Crystal; Symmetry; Theory; Single-crystal elastic constant C44 [GPa]; Single-crystal elastic constant C55 [GPa]; Single-crystal elastic constant C66 [GPa]
CoSbTe; Pmn21; r²SCAN; 95.9; 57.6; 79.0